Computed values

- rhombohedral ordered KI0.375Br0.5Cl0.125 (R-3m, #166): r2SCAN+rVV10 shifted to the HSE06 gap long-wavelength refractive index 1.65, electronic contribution to the dielectric constant 2.73, real refractive index (589 nm) 1.68, double refraction at long wavelengths 0.000, Δn at 589 nm 0.000, Abbe's number 33
- Li3Pb2PaS6 (C2/m): r2SCAN shifted to the HSE06 gap long-wavelength refractive index 2.53, electronic contribution to the dielectric constant 6.38, real refractive index (589 nm) 2.69, double refraction at long wavelengths 0.186, Δn at 589 nm 0.233, direct absorption onset at α = 1 μm⁻¹ 3.04 eV
- monoclinic Rb2ZrSi2O7 (P2_1/m, #11): r2SCAN shifted to the HSE06 gap long-wavelength refractive index 1.69, electronic contribution to the dielectric constant 2.87, real refractive index (589 nm) 1.71, double refraction at long wavelengths 0.041, Δn at 589 nm 0.044, Abbe's number 54
- tetragonal Li2BaTiSe4 (I-42m, #121): r2SCAN+rVV10 shifted to the HSE06 gap long-wavelength refractive index 2.38, electronic contribution to the dielectric constant 5.67, real refractive index (589 nm) 2.60, double refraction at long wavelengths 0.005, Δn at 589 nm 0.030, direct absorption onset at α = 1 μm⁻¹ 2.58 eV
- orthorhombic BaLuCuSe3 (Cmcm, #63): r2SCAN+rVV10 shifted to the HSE06 gap long-wavelength refractive index 2.57, electronic contribution to the dielectric constant 6.60, real refractive index (589 nm) 2.76, double refraction at long wavelengths 0.071, Δn at 589 nm 0.089, direct absorption onset at α = 1 μm⁻¹ 2.55 eV
- orthorhombic Bi2HfS5 (Cmcm, #63): r2SCAN shifted to the HSE06 gap + SOC long-wavelength refractive index 3.23, electronic contribution to the dielectric constant 10.4, real refractive index (589 nm) 3.99, double refraction at long wavelengths 0.295, Δn at 589 nm 0.635, direct absorption onset at α = 1 μm⁻¹ 1.58 eV
- Tl2SrTa2O7 (I4/mmm): r2SCAN shifted to the HSE06 gap long-wavelength refractive index 2.21, electronic contribution to the dielectric constant 4.90, real refractive index (589 nm) 2.29, double refraction at long wavelengths 0.014, Δn at 589 nm 0.005, Abbe's number 22
- monoclinic Na3ScSb2S6 (C2/m, #12): r2SCAN shifted to the HSE06 gap long-wavelength refractive index 2.88, electronic contribution to the dielectric constant 8.28, real refractive index (589 nm) 3.40, double refraction at long wavelengths 0.425, Δn at 589 nm 0.817, direct absorption onset at α = 1 μm⁻¹ 2.50 eV
- monoclinic Ni3OF5 (P2_1, #4): r2SCAN+U shifted to the HSE06 gap long-wavelength refractive index 1.68, electronic contribution to the dielectric constant 2.81, real refractive index (589 nm) 1.73, double refraction at long wavelengths 0.051, Δn at 589 nm 0.061, Abbe's number 15
- monoclinic Cs2CdFe3F12 (C2/m, #12): r2SCAN+U shifted to the HSE06 gap long-wavelength refractive index 1.56, electronic contribution to the dielectric constant 2.44, real refractive index (589 nm) 1.58, double refraction at long wavelengths 0.061, Δn at 589 nm 0.059, direct absorption onset at α = 1 μm⁻¹ 1.29 eV
- triclinic KSb2Cl7 (P-1, #2): r2SCAN+rVV10 shifted to the HSE06 gap long-wavelength refractive index 1.97, electronic contribution to the dielectric constant 3.88, real refractive index (589 nm) 2.04, double refraction at long wavelengths 0.073, Δn at 589 nm 0.087, Abbe's number 19
- orthorhombic TlAgUS3 (Cmcm, #63): r2SCAN+rVV10 shifted to the HSE06 gap long-wavelength refractive index 2.67, electronic contribution to the dielectric constant 7.14, real refractive index (589 nm) 3.08, double refraction at long wavelengths 0.194, Δn at 589 nm 0.562, direct absorption onset at α = 1 μm⁻¹ 2.03 eV
- CsYMgI6 (P312): r2SCAN+rVV10 shifted to the HSE06 gap long-wavelength refractive index 1.87, electronic contribution to the dielectric constant 3.50, real refractive index (589 nm) 1.93, double refraction at long wavelengths 0.023, Δn at 589 nm 0.031, Abbe's number 20
- RbPm2F7 (Cmmm): r2SCAN shifted to the HSE06 gap long-wavelength refractive index 1.45, electronic contribution to the dielectric constant 2.09, real refractive index (589 nm) 1.45, double refraction at long wavelengths 0.010, Δn at 589 nm 0.010, Abbe's number 90
- monoclinic ordered FeAs1.5P0.5 (Pm, #6): r2SCAN shifted to the HSE06 gap long-wavelength refractive index 4.01, electronic contribution to the dielectric constant 16.1, real refractive index (589 nm) 4.86, double refraction at long wavelengths 0.262, Δn at 589 nm 0.844, direct absorption onset at α = 1 μm⁻¹ 1.79 eV
- β-krypton difluoride: r2SCAN+rVV10 shifted to the HSE06 gap long-wavelength refractive index 1.71, electronic contribution to the dielectric constant 2.93, real refractive index (589 nm) 1.75, double refraction at long wavelengths 0.483, Δn at 589 nm 0.531, Abbe's number 25
- tetragonal NaPbInF6 (P4_2nm, #102): r2SCAN shifted to the HSE06 gap long-wavelength refractive index 1.55, electronic contribution to the dielectric constant 2.41, real refractive index (589 nm) 1.57, double refraction at long wavelengths 0.031, Δn at 589 nm 0.032, Abbe's number 41
- tetragonal CaLa2Cu2O6 (I4/mmm, #139): r2SCAN shifted to the HSE06 gap long-wavelength refractive index 2.29, electronic contribution to the dielectric constant 5.27, real refractive index (589 nm) 2.44, double refraction at long wavelengths 0.344, Δn at 589 nm 0.489, Abbe's number 9.7
- triclinic C18H15Cl2NO3 (P-1, #2): r2SCAN+rVV10 shifted to the HSE06 gap long-wavelength refractive index 1.77, electronic contribution to the dielectric constant 3.15, real refractive index (589 nm) 1.84, double refraction at long wavelengths 0.248, Δn at 589 nm 0.338, Abbe's number 13
- rhombohedral Ni3VSb2(PO4)6 (R3, #146): r2SCAN+U shifted to the HSE06 gap long-wavelength refractive index 2.13, electronic contribution to the dielectric constant 4.55, real refractive index (589 nm) 2.23, double refraction at long wavelengths 0.128, Δn at 589 nm 0.258, direct absorption onset at α = 1 μm⁻¹ 1.23 eV
- rhombohedral K3CeSm3S8 (R-3m, #166): r2SCAN+rVV10 shifted to the HSE06 gap long-wavelength refractive index 2.16, electronic contribution to the dielectric constant 4.65, real refractive index (589 nm) 2.29, double refraction at long wavelengths 0.182, Δn at 589 nm 0.251, direct absorption onset at α = 1 μm⁻¹ 2.85 eV
- lawsonite (CaAl2Si2O7(OH)2·H2O) (Cmcm, #63): r2SCAN shifted to the HSE06 gap long-wavelength refractive index 1.64, electronic contribution to the dielectric constant 2.69, real refractive index (589 nm) 1.65, double refraction at long wavelengths 0.017, Δn at 589 nm 0.017, Abbe's number 83 [lab value: size of the birefringence 0.02 (lawsonite, at 589 nm, gamma minus alpha)]
- trigonal ScInW2O8 (P-3m1, #164): r2SCAN+U shifted to the HSE06 gap long-wavelength refractive index 1.92, electronic contribution to the dielectric constant 3.67, real refractive index (589 nm) 1.97, double refraction at long wavelengths 0.029, Δn at 589 nm 0.024, Abbe's number 26
- trigonal BaZn2F6 (P-31m, #162): r2SCAN shifted to the HSE06 gap long-wavelength refractive index 1.46, electronic contribution to the dielectric constant 2.14, real refractive index (589 nm) 1.47, double refraction at long wavelengths 0.001, Δn at 589 nm 0.001, Abbe's number 93
- tetragonal K3UO2F5 (I4_1/a, #88): r2SCAN shifted to the HSE06 gap long-wavelength refractive index 1.54, electronic contribution to the dielectric constant 2.37, real refractive index (589 nm) 1.55, double refraction at long wavelengths 0.060, Δn at 589 nm 0.060, Abbe's number 58
- SrFeOS (P21/m): r2SCAN shifted to the HSE06 gap long-wavelength refractive index 2.14, electronic contribution to the dielectric constant 4.60, real refractive index (589 nm) 2.23, double refraction at long wavelengths 0.055, Δn at 589 nm 0.067, Abbe's number 13
- tetragonal LiAg2VO4 (I-4, #82): r2SCAN shifted to the HSE06 gap long-wavelength refractive index 2.11, electronic contribution to the dielectric constant 4.47, real refractive index (589 nm) 2.20, double refraction at long wavelengths 0.058, Δn at 589 nm 0.071, Abbe's number 18
- tetragonal Cs2AuBr (P4/mmm, #123): r2SCAN shifted to the HSE06 gap + SOC long-wavelength refractive index 2.10, electronic contribution to the dielectric constant 4.40, real refractive index (589 nm) 2.26, double refraction at long wavelengths 0.051, Δn at 589 nm 0.113, Abbe's number 7.4
- monoclinic Sr2MgNpO6 (P2_1/c, #14): r2SCAN shifted to the HSE06 gap long-wavelength refractive index 1.96, electronic contribution to the dielectric constant 3.83, real refractive index (589 nm) 2.00, double refraction at long wavelengths 0.012, Δn at 589 nm 0.013, Abbe's number 35
- Bi17W3O33 (P1): r2SCAN+U shifted to the HSE06 gap long-wavelength refractive index 2.57, electronic contribution to the dielectric constant 6.63, real refractive index (589 nm) 2.54, double refraction at long wavelengths 0.239, Δn at 589 nm 0.348, direct absorption onset at α = 1 μm⁻¹ 1.54 eV
- triclinic Cu5Mn2(PO4)4(OH)2 (P-1, #2): r2SCAN+U shifted to the HSE06 gap long-wavelength refractive index 1.82, electronic contribution to the dielectric constant 3.33, real refractive index (589 nm) 1.88, double refraction at long wavelengths 0.112, Δn at 589 nm 0.142, Abbe's number 17
- tetragonal LaTeCl (P4/nmm, #129): r2SCAN shifted to the HSE06 gap + SOC long-wavelength refractive index 2.74, electronic contribution to the dielectric constant 7.49, real refractive index (589 nm) 3.13, double refraction at long wavelengths 0.176, Δn at 589 nm 0.340, direct absorption onset at α = 1 μm⁻¹ 1.64 eV